First-principles data

DLPNO-CCSD(T)/CBS//B3LYP-D4 plus ωB97M-V/SMD solvation predicts that the hydrolysis of the Si–H bond of the silicon cluster model Si(SiH3)3-H in water (1 further explicit water, in pure water, direct path with no adduct) (remark: this method missed its lab check) has a Gibbs energy of the reactant complex relative to the separated reactants (25 °C) of 22.3 kJ/mol, a Gibbs energy of the transition state relative to the separated reactants (Si-O forms, Si-H breaks and 2 H transfers, 25 °C) of 188.8 kJ/mol and a Gibbs energy of the product complex relative to the separated reactants (25 °C) of -15.6 kJ/mol. ωB97M-V/C-PCM//B3LYP-D4 predicts that aqueous HF with H3O⁺ cleaving the Si-O bond of Si(C(CH3)3)(OH)2-OSiH3 (low-k film or silane monolayer, cluster model) (3 further explicit waters, etchant at 1 mol/L, its parts already together, associative path) (remark: this method missed its lab check) has a Gibbs energy of the reactant complex relative to the separated reactants (25 °C) of 19.7 kJ/mol, a Gibbs energy of the first transition state relative to the separated reactants (Si-F forms and 3 H transfers, 25 °C) of 74.6 kJ/mol, a Gibbs energy of the first intermediate relative to the separated reactants (adduct, 25 °C) of 34.8 kJ/mol, a Gibbs energy of the second transition state relative to the separated reactants (H transfer, 25 °C) of 71.5 kJ/mol, a Gibbs energy of the second intermediate relative to the separated reactants (adduct, 25 °C) of 53.4 kJ/mol and a Gibbs energy of the third intermediate relative to the separated reactants (adduct, 25 °C) of 50.2 kJ/mol. ωB97M-V/C-PCM//B3LYP-D4 predicts that the aqueous cleavage of the In-As bond of In(OH)2(H2O)-AsH2 (a cluster model of InAs) by acid hydrolysis with H3O⁺ (2 further explicit waters, etchant at 1 mol/L, hydrolysis) (remark: this method missed its lab check; includes the metal's uptake of water; the metal may hold too few waters) has a Gibbs energy of the reactant complex relative to the separated reactants (25 °C) of -66.7 kJ/mol, a Gibbs energy of the first transition state relative to the separated reactants (3 H transfers, 25 °C) of 57.6 kJ/mol, a Gibbs energy of the intermediate relative to the separated reactants (with the bond whole and no new group other than water on the metal, 25 °C) of 6.5 kJ/mol, a Gibbs energy of the second transition state relative to the separated reactants (In-As breaks, 25 °C) of 10.1 kJ/mol and a Gibbs energy of the product complex relative to the separated reactants (25 °C) of -5.4 kJ/mol. LC-ωPBE-D3(BJ)/SMD//B3LYP-D4 predicts that Ge–Ge bond rupture on HF2⁻ attack in aqueous medium (germanium represented by the cluster GeH2(GeH3)–GeH3) (no further explicit waters, etchant at 1 mol/L, direct path with no adduct) (remark: this method missed its lab check; with so few waters the separated reactants lie too high, so the etchant seems too reactive) has a Gibbs energy of the reactant complex relative to the separated reactants (25 °C) of 26.3 kJ/mol, a Gibbs energy of the first transition state relative to the separated reactants (Ge-F forms and Ge-Ge breaks, 25 °C) of 151.6 kJ/mol, a Gibbs energy of the intermediate relative to the separated reactants (with the bond broken and a new group on the center, 25 °C) of 141.8 kJ/mol, a Gibbs energy of the second transition state relative to the separated reactants (H transfer, 25 °C) of 138.4 kJ/mol and a Gibbs energy of the product complex relative to the separated reactants (25 °C) of 41.8 kJ/mol. r2SCAN-D4/SMD//B3LYP-D4 gives the aqueous cleavage of the Ge-O bond of Ge(SiH3)3-OH (a cluster model of SiGe) by HF2⁻ (3 further explicit waters, etchant at 1 mol/L, associative path) (remark: this method missed its lab check) a Gibbs energy of the reactant complex relative to the separated reactants (25 °C) of 14.7 kJ/mol, a Gibbs energy of the first transition state relative to the separated reactants (Ge-F forms and 2 H transfers, 25 °C) of 40.9 kJ/mol, a Gibbs energy of the intermediate relative to the separated reactants (adduct, 25 °C) of 21.8 kJ/mol and a Gibbs energy of the product complex relative to the separated reactants (25 °C) of -0.2 kJ/mol. PBE0-D3(BJ)/SMD//B3LYP-D4 gives the aqueous cleavage of the Si-H bond of SiH-H on an edge of a ten-atom cage cut from silicon and capped with H, as on a (100) face (a cluster model of silicon) by HF2⁻ with NH4⁺ (3 further explicit waters, etchant at 1 mol/L, its parts already together, associative path) (remark: this method missed its lab check) a Gibbs energy of the reactant complex relative to the separated reactants (25 °C) of 32.3 kJ/mol, a Gibbs energy of the first transition state relative to the separated reactants (Si-F forms and 2 H transfers, 25 °C) of 75.9 kJ/mol, a Gibbs energy of the intermediate relative to the separated reactants (adduct, 25 °C) of 60.8 kJ/mol, a Gibbs energy of the second transition state relative to the separated reactants (Si-H breaks and H transfer, 25 °C) of 85.0 kJ/mol and a Gibbs energy of the product complex relative to the separated reactants (25 °C) of -7.4 kJ/mol. PBE0-D3(BJ)/SMD//B3LYP-D4 gives the aqueous cleavage of the Si-P bond of SiF3-PH2 (a cluster model of phosphorus-doped silicon) by F⁻ (3 further explicit waters, etchant at 1 mol/L, associative path) (remark: this method missed its lab check) a Gibbs energy of the reactant complex relative to the separated reactants (25 °C) of 37.4 kJ/mol, a Gibbs energy of the first intermediate relative to the separated reactants (adduct, 25 °C) of -21.3 kJ/mol, a Gibbs energy of the second transition state relative to the separated reactants (Si-O forms, 25 °C) of 1.4 kJ/mol, a Gibbs energy of the second intermediate relative to the separated reactants (adduct, 25 °C) of -4.9 kJ/mol, a Gibbs energy of the third transition state relative to the separated reactants (Si-P breaks and 3 H transfers, 25 °C) of 31.1 kJ/mol and a Gibbs energy of the product complex relative to the separated reactants (25 °C) of -92.3 kJ/mol. r2SCAN-D4/SMD//B3LYP-D4 gives the reaction of water with SiF3–CH2Si(OH)3 (model compound for SiC or SiCO) that cleaves the Si–C linkage in aqueous solution (3 further explicit waters, in pure water, associative path) (remark: this method missed its lab check) a Gibbs energy of the reactant complex relative to the separated reactants (25 °C) of 2.2 kJ/mol, a Gibbs energy of the intermediate relative to the separated reactants (adduct, 25 °C) of 12.5 kJ/mol, a Gibbs energy of the second transition state relative to the separated reactants (Si-C breaks and 2 H transfers, 25 °C) of 134.3 kJ/mol and a Gibbs energy of the product complex relative to the separated reactants (25 °C) of -80.0 kJ/mol. PBE0-D3(BJ)/SMD//B3LYP-D4 predicts that Mo-O bond breaking by F⁻(aq) in MoO3 modeled as a MoO2(OH)-OMoO2OH cluster (6 further explicit waters, etchant at 1 mol/L, a path on which the metal first binds the new group) (remark: this method missed its lab check; includes the metal's uptake of water; the metal may hold too few waters; forms with a further bridge, which can be much lower, were left out) has a Gibbs energy of the reactant complex relative to the separated reactants (25 °C) of -40.1 kJ/mol, a Gibbs energy of the first transition state relative to the separated reactants (Mo-F forms and H transfer, 25 °C) of -30.5 kJ/mol, a Gibbs energy of the intermediate relative to the separated reactants (with the bond whole and a new group other than water on the metal, 25 °C) of -62.4 kJ/mol and a Gibbs energy of the product complex relative to the separated reactants (25 °C) of -32.1 kJ/mol. r2SCAN-D4/SMD//B3LYP-D4 predicts that Si-H bond oxidation by H2O2 together with HCl in water, with the Si(OSiH3)2(SiH3)-H cluster representing silicon's native oxide (3 further explicit waters, etchant at 1 mol/L, its parts already together, one-step oxidation) (remark: this method missed its lab check) has a Gibbs energy of the reactant complex relative to the separated reactants (25 °C) of 32.0 kJ/mol, a Gibbs energy of the transition state relative to the separated reactants (Si-O forms, H-O forms, Si-H breaks, O-O breaks and 2 H transfers, 25 °C) of 85.1 kJ/mol and a Gibbs energy of the product complex relative to the separated reactants (25 °C) of -442.7 kJ/mol. PBE0-D3(BJ)/SMD//B3LYP-D4 predicts that the breaking of the Al-N bond in a cluster model of AlN, AlCl2(H2O)-NH2, on reaction with OH⁻ in the aqueous phase (3 further explicit waters, etchant at 1 mol/L, hydrolysis) (remark: this method missed its lab check; includes the metal's uptake of water; the metal may hold too few waters) has a Gibbs energy of the reactant complex relative to the separated reactants (25 °C) of -49.6 kJ/mol, a Gibbs energy of the transition state relative to the separated reactants (Al-N breaks, 25 °C) of -20.1 kJ/mol and a Gibbs energy of the product complex relative to the separated reactants (25 °C) of -51.0 kJ/mol. r2SCAN-D4/SMD//B3LYP-D4 predicts that the aqueous oxidation of the Ge-S bond of GeH2(OH)-SGeH3 (a cluster model of GeS2) by H2O2 (3 further explicit waters, etchant at 1 mol/L, multistep oxidation) (remark: this method missed its lab check) has a Gibbs energy of the reactant complex relative to the separated reactants (25 °C) of 17.0 kJ/mol, a Gibbs energy of the first transition state relative to the separated reactants (S-O forms and O-O breaks, 25 °C) of 85.2 kJ/mol, a Gibbs energy of the first intermediate relative to the separated reactants (with the bond whole after the oxidant has split, 25 °C) of -73.6 kJ/mol and a Gibbs energy of the second transition state relative to the separated reactants (2 H transfers, 25 °C) of -71.2 kJ/mol. LC-ωPBE-D3(BJ)/SMD//B3LYP-D4 predicts that the aqueous cleavage of the Si-O bond of Si(OSi(OH)3)(OH)2-OSi(OH)3 (a cluster model of SiO2) by water (helped by H3PO4) (3 further explicit waters, etchant at 1 mol/L, associative path) (remark: this method missed its lab check) has a Gibbs energy of the reactant complex relative to the separated reactants (25 °C) of 5.5 kJ/mol, a Gibbs energy of the intermediate relative to the separated reactants (adduct, 25 °C) of 51.8 kJ/mol, a Gibbs energy of the second transition state relative to the separated reactants (Si-O breaks and 2 H transfers, 25 °C) of 73.1 kJ/mol and a Gibbs energy of the product complex relative to the separated reactants (25 °C) of 18.0 kJ/mol. ωB97M-V/SMD//B3LYP-D4 predicts that Si–O bond scission in Si(CH3)(OH)2-OSiH3, a molecular model of low-k organosilicate glass, via acidic hydrolysis with H3O⁺ in water (1 further explicit water, etchant at 1 mol/L, associative path) (remark: this method missed its lab check; with so few waters the separated reactants lie too high, so the etchant seems too reactive) has a Gibbs energy of the reactant complex relative to the separated reactants (25 °C) of 21.5 kJ/mol, a Gibbs energy of the first transition state relative to the separated reactants (Si-O forms and H transfer, 25 °C) of 74.2 kJ/mol, a Gibbs energy of the intermediate relative to the separated reactants (adduct, 25 °C) of 74.0 kJ/mol, a Gibbs energy of the second transition state relative to the separated reactants (Si-O breaks and H transfer, 25 °C) of 77.6 kJ/mol and a Gibbs energy of the product complex relative to the separated reactants (25 °C) of 43.9 kJ/mol. LC-ωPBE-D3(BJ)/SMD//B3LYP-D4 gives aqueous-phase acidic hydrolysis of the silicon–nitrogen bond by H3O⁺ in silicon nitride modeled as the Si(NH2)2(OH)-NHSiH3 cluster (6 further explicit waters, etchant at 1 mol/L, associative path) (remark: this method missed its lab check) a Gibbs energy of the reactant complex relative to the separated reactants (25 °C) of -19.4 kJ/mol, a Gibbs energy of the first transition state relative to the separated reactants (Si-O forms, 25 °C) of 1.8 kJ/mol, a Gibbs energy of the first intermediate relative to the separated reactants (adduct, 25 °C) of -23.2 kJ/mol, a Gibbs energy of the second transition state relative to the separated reactants (2 H transfers, 25 °C) of -14.7 kJ/mol, a Gibbs energy of the second intermediate relative to the separated reactants (adduct, 25 °C) of -18.4 kJ/mol and a Gibbs energy of the third intermediate relative to the separated reactants (adduct, 25 °C) of -73.9 kJ/mol. ωB97M-V/C-PCM//B3LYP-D4 gives the aqueous cleavage of the Si-C bond of SiF3-C2H5 (a cluster model of a low-k film, as made or after a plasma) by acid hydrolysis with H3O⁺ (3 further explicit waters, etchant at 1 mol/L, associative path) (remark: this method missed its lab check; probably too high, as the hydronium must stay beside the bond) a Gibbs energy of the reactant complex relative to the separated reactants (25 °C) of 41.1 kJ/mol, a Gibbs energy of the intermediate relative to the separated reactants (adduct, 25 °C) of 84.9 kJ/mol, a Gibbs energy of the second transition state relative to the separated reactants (Si-O forms, Si-C breaks and 3 H transfers, 25 °C) of 196.3 kJ/mol and a Gibbs energy of the product complex relative to the separated reactants (25 °C) of -20.9 kJ/mol. PBE0-D3(BJ)/SMD//B3LYP-D4 predicts that cleavage of SiH(NH2)2-H at its Si-H bond by the HF2⁻ anion in water, a cluster model of hydrogen-rich nitride or polysilazane (3 further explicit waters, etchant at 1 mol/L, associative path) (remark: this method missed its lab check) has a Gibbs energy of the reactant complex relative to the separated reactants (25 °C) of 24.6 kJ/mol, a Gibbs energy of the first transition state relative to the separated reactants (Si-F forms, 25 °C) of 35.2 kJ/mol, a Gibbs energy of the first intermediate relative to the separated reactants (adduct, 25 °C) of -23.7 kJ/mol, a Gibbs energy of the second transition state relative to the separated reactants (Si-O forms and 2 H transfers, 25 °C) of 34.4 kJ/mol, a Gibbs energy of the second intermediate relative to the separated reactants (adduct, 25 °C) of -39.6 kJ/mol and a Gibbs energy of the third transition state relative to the separated reactants (Si-H breaks, 25 °C) of 44.9 kJ/mol. ωB97M-V/C-PCM//B3LYP-D4 gives the aqueous cleavage of the Si-Si bond of Si(OH)-Si at a corner of a ten-atom cage cut from silicon and capped with H, as on a (111) face (a cluster model of silicon) by water (helped by H3PO4) (3 further explicit waters, etchant at 1 mol/L, associative path) (remark: this method missed its lab check) a Gibbs energy of the reactant complex relative to the separated reactants (25 °C) of 12.5 kJ/mol, a Gibbs energy of the first transition state relative to the separated reactants (Si-O forms and H transfer, 25 °C) of 95.0 kJ/mol, a Gibbs energy of the first intermediate relative to the separated reactants (adduct, 25 °C) of 89.4 kJ/mol, a Gibbs energy of the second intermediate relative to the separated reactants (with the bond broken and a new group on the center, 25 °C) of 102.4 kJ/mol and a Gibbs energy of the product complex relative to the separated reactants (25 °C) of -52.2 kJ/mol. ωB97M-V/SMD//B3LYP-D4 gives Sc(OH)2(H2O)–OSc(OH)2(H2O) + H2O (aqueous Sc–O cleavage, Sc2O3 cluster model) (3 further explicit waters, in pure water, hydrolysis) (remark: this method missed its lab check; includes the metal's uptake of water; the metal may hold too few waters; forms with a further bridge, which can be much lower, were left out) a Gibbs energy of the reactant complex relative to the separated reactants (25 °C) of -74.1 kJ/mol, a Gibbs energy of the transition state relative to the separated reactants (Sc-O breaks, 25 °C) of -35.6 kJ/mol and a Gibbs energy of the product complex relative to the separated reactants (25 °C) of -45.8 kJ/mol. LC-ωPBE-D3(BJ)/SMD//B3LYP-D4 gives In(OH)2(H2O)–NHIn(OH)2(H2O) + H2O (aqueous In–N cleavage, InN cluster model) (3 further explicit waters, in pure water, hydrolysis) (remark: this method missed its lab check; includes the metal's uptake of water; the metal may hold too few waters; forms with a further bridge, which can be much lower, were left out) a Gibbs energy of the reactant complex relative to the separated reactants (25 °C) of -26.6 kJ/mol, a Gibbs energy of the transition state relative to the separated reactants (In-N breaks and H transfer, 25 °C) of 30.4 kJ/mol and a Gibbs energy of the product complex relative to the separated reactants (25 °C) of -36.4 kJ/mol. LC-ωPBE-D3(BJ)/SMD//B3LYP-D4 gives the aqueous cleavage of the Si-N bond of Si(OPO(OH)2)(OH)2-NHSiH3 (a cluster model of nitride in phosphoric acid) by H2F3⁻ (3 further explicit waters, etchant at 1 mol/L, associative path) (remark: this method missed its lab check) a Gibbs energy of the reactant complex relative to the separated reactants (25 °C) of -14.1 kJ/mol, a Gibbs energy of the first transition state relative to the separated reactants (Si-F forms and H transfer, 25 °C) of 8.6 kJ/mol, a Gibbs energy of the intermediate relative to the separated reactants (adduct, 25 °C) of -42.4 kJ/mol, a Gibbs energy of the second transition state relative to the separated reactants (Si-N breaks, 25 °C) of -33.7 kJ/mol and a Gibbs energy of the product complex relative to the separated reactants (25 °C) of -82.0 kJ/mol. r2SCAN-D4/SMD//B3LYP-D4 gives the aqueous cleavage of the Si-O bond of Si(CH3)2-O in the ring Si(CH3)2O(SiH2O)3 (a cluster model of a low-k organosilicate) by acid hydrolysis with H3O⁺ (3 further explicit waters, etchant at 1 mol/L, associative path) (remark: this method missed its lab check; probably too high, as the hydronium must stay beside the bond) a Gibbs energy of the reactant complex relative to the separated reactants (25 °C) of 33.4 kJ/mol, a Gibbs energy of the first transition state relative to the separated reactants (Si-O forms and 2 H transfers, 25 °C) of 100.8 kJ/mol and a Gibbs energy of the product complex relative to the separated reactants (25 °C) of 46.9 kJ/mol. LC-ωPBE-D3(BJ)/SMD//B3LYP-D4 predicts that In(NH2)2(NH3)–NHIn(NH2)2(NH3) + H2O (aqueous In–N cleavage, InN cluster model) (3 further explicit waters, in pure water, hydrolysis) (remark: this method missed its lab check; includes the metal's uptake of water; the metal may hold too few waters; forms with a further bridge, which can be much lower, were left out) has a Gibbs energy of the reactant complex relative to the separated reactants (25 °C) of -199.1 kJ/mol, a Gibbs energy of the transition state relative to the separated reactants (In-N breaks, 25 °C) of -155.5 kJ/mol and a Gibbs energy of the product complex relative to the separated reactants (25 °C) of -173.7 kJ/mol. r2SCAN-D4/SMD//B3LYP-D4 gives the aqueous oxidation of the Si-H bond of Si-H on the dimer of a nine-atom cage cut from Si(100) and capped with H (a cluster model of silicon) by ClO⁻ (3 further explicit waters, etchant at 1 mol/L, multistep oxidation) (remark: this method missed its lab check) a Gibbs energy of the reactant complex relative to the separated reactants (25 °C) of 29.0 kJ/mol, a Gibbs energy of the first transition state relative to the separated reactants (Si-O forms, 25 °C) of 45.6 kJ/mol, a Gibbs energy of the intermediate relative to the separated reactants (adduct, 25 °C) of 36.5 kJ/mol, a Gibbs energy of the second transition state relative to the separated reactants (H-O forms, Si-H breaks and O-Cl breaks, 25 °C) of 41.2 kJ/mol and a Gibbs energy of the product complex relative to the separated reactants (25 °C) of -360.2 kJ/mol.